Calculated properties

At the Boltzmann equation in PET-MAD, on a structure that the potential relaxed and DFT didn't level, Al4Sb2SnTe (space group I-42m, no. 121) (temperature: 300) shows a free path beyond which half of the heat is carried at 300 K by the Boltzmann equation in a learned potential of 194.0 nm, a lattice thermal conductivity along a at 300 K by the Boltzmann equation in a learned potential of 30.33 W/(m K), a lattice thermal conductivity along b at 300 K by the Boltzmann equation in a learned potential of 30.33 W/(m K) and a lattice thermal conductivity along c at 300 K by the Boltzmann equation in a learned potential of 28.50 W/(m K).